MgZnO2 [Pmc21], Pt on Mg's site, an ordered alloy / HSE06 / Pt–O nearest-neighbour bond length for charge -1 2.02 Å / platinum displacement from the lattice site in the -1 charge state 0.73 Å / Pt–O nearest-neighbour bond length for charge -2 2.03 Å / platinum displacement from the lattice site in the -2 charge state 0.94 Å